Simulation summary

Au6In5 (C2/m, #12) by r2SCAN -> minimum first-shell distance around Au 2.751 Å, distance from Au to its farthest first-shell neighbor 3.643 Å
BaSr5Au4Zn4As8 (C2/m) by r2SCAN -> minimum first-shell distance around Au 2.530 Å, distance from Au to its farthest first-shell neighbor 2.578 Å